* Pt4Cu3Au12 (R3), slab: large: RPBE (remark: +0.43 eV on another face) DFT-RPBE ΔΔE_ads(H − S) 0.89 eV
* orthorhombic MgPd8Sb2 (Immm, #71): RPBE (remark: +0.81 eV on another face) DFT-RPBE ΔΔE_ads(H − S) 0.52 eV